First-principles data

HSE06 with spin–orbit coupling gives valence-band holes in Ba4N4V (space group P-1, no. 2) a highest power factor normalised by the relaxation time at room temperature of 9.1 ×10¹⁰ W/(m K² s), a highest power factor normalised by the relaxation time at 600 K of 16 ×10¹⁰ W/(m K² s) and a highest power factor normalised by the relaxation time at 900 K of 17 ×10¹⁰ W/(m K² s). r2SCAN with spin–orbit coupling predicts that valence-band holes in Cs2O12SrV4 (space group P4/mmm, no. 123) has a highest power factor normalised by the relaxation time at room temperature of 6.9 ×10¹⁰ W/(m K² s), a highest power factor normalised by the relaxation time at 600 K of 15 ×10¹⁰ W/(m K² s) and a highest power factor normalised by the relaxation time at 900 K of 23 ×10¹⁰ W/(m K² s).